Calculations on Mo(CO)6 adsorbed on a full inhibitor layer of aniline (bound by aniline → C6H6N* + ½ H2; 2.6 per nm²), less one molecule per cell, on bare molybdenum(110) (1.54 nm² slab cell, gas phase at 10 Pa) with transition-state theory on optB88-vdW//r²SCAN+rVV10 (remark: not checked against measurements; with estimated vibrations) yield a log10 of the equilibrium fractional coverage by the intact molecule at 250 °C, ignoring reactions of -9.0.

With r2SCAN, we obtain for N replacing O adjacent to N replacing O (NO–NO) in wurtzite ZnO (P63mc, no. 186) (charge +2, C1 symmetry, atom: one of the defect's two N, with 1 N and 2 Zn as neighbours) (remark: the structure may be metastable in r2SCAN; the structure changed as it relaxed) an Einstein frequency along the stiffest axis (all other atoms fixed) of 1587 cm⁻¹, an Einstein-oscillator wavenumber ν̃_E for one atom vibrating along its second-stiffest axis in an otherwise rigid lattice of 242 cm⁻¹ and an Einstein-oscillator wavenumber ν̃_E for one atom vibrating along its axis of smallest force constant in an otherwise rigid lattice of 217 cm⁻¹.

Calculations on the hydrolytic cleavage of the Si-Si bond of SiH(SiH3)(OH)-SiH3 in liquid water (cluster model for Si) (3 additional explicit water molecules, pure water, associative mechanism) with r²SCAN-D4/SMD//B3LYP-D4 (remark: this method missed its lab check; the change with temperature is unreliable) yield a decadic logarithm of the Eyring–Polanyi rate per bond in s⁻¹ at 80 °C in neat water of -3.2 and a decadic logarithm of the Eyring–Polanyi rate per bond in s⁻¹ at 160 °C in neat water of -1.8.

Calculations on the gas-phase dissociation ZnEt(nPr) → ZnEt + nPr with B2GP-PLYP-D3(BJ)//ωB97X-D3(BJ) (remark: not checked against measurements) yield a bond strength (BDE, 0 K) of 2.79 eV.